{"compound": "monoclinic HfO2", "system": "Y–vacancy complex (Y(Hf)–V(O)), charge 0, spin 1/2, on the O site with 3 Hf at a mean 2.08 Å, about C1 symmetry, nucleus: O with 3 Hf at 2.10 to 2.26 Å and 1 Y at 2.29 Å, 4.5 Å from the atom with the most spin", "method": "r2SCAN on HSE06 geometries", "eQV_zz/h at the ¹⁷O nucleus [MHz]": 1.70, "spin-up minus spin-down electron count in the atom's Voronoi cell [electrons]": 0.045}